Q: What does rev-vdW-DF2 give for TiReS4 (P-6m2) (at 6 GPa)?
A: The density of states within about 0.2 eV of the Fermi level is 0.762 states/eV per atom.